DFT results

| Crystal | Symmetry | Case | Theory | Result |
|---|---|---|---|---|
| Ga4TeSeS2 | P3m1 | - | SevenNet-l3i5+D3(BJ) (machine-learned potential) | K0 28 GPa |
| rhombohedral germanium(II) telluride | - | -1% biaxial strain in the (0001) plane | DFT-r2SCAN | calculated minimum direct energy gap 0.419 eV |
| trigonal Sn5Ge7 | P3, No. 143 | +3.6% shear strain between [0001] and [11-20] | DFT-PBE | DOS within ~0.4 eV of EF 0.125 states/eV per atom; strain energy Es 2.976 meV/atom; shear stress τ 0.908 GPa |
| orthorhombic Cd3ZnTe2Se2 | Amm2, No. 38 | -1.2% uniaxial strain along [001] | GLLB-SC | average electron effective mass 0.09 m₀ |
| tetragonal Nb2CN | P4/mmm, No. 123 | - | SevenNet-0 (machine-learned potential) | mean atomic volume 11 Å^3/atom |
| monoclinic HfPtS4 | P2/m, No. 10 | -0.8% biaxial strain in the (001) plane | MACE-MPA-0+D3(BJ) (machine-learned potential) | mean atomic volume 20 Å^3/atom |
| orthorhombic CoPtSi2 | Pmc21, No. 26 | +2.25% shear strain between [100] and [010] | DFT-r2SCAN | DOS within ~0.2 eV of EF 0.196 states/eV per atom; strain energy Es 2.746 meV/atom; shear stress τ 2.952 GPa |
| cubic Laves phase NaAu2 | - | - | MACE-MPA-0 (machine-learned potential) | Hill-averaged shear modulus GH 21.82 GPa; Young's modulus (Voigt–Reuss–Hill average) 58.10 GPa; c11 77.55 GPa; c12 47.50 GPa; c44 28.01 GPa; Poisson's ratio from the Hill-averaged bulk and shear moduli 0.332 |